Simulation summary

| formula | space group | case | functional | total spin moment for q = +1 [Bohr magnetons] | total spin moment for q = 0 [Bohr magnetons] |
|---|---|---|---|---|---|
| monoclinic HfO2 | P21/c | Al on Hf's site next to interstitial Li | HSE06 | 1 | 0 |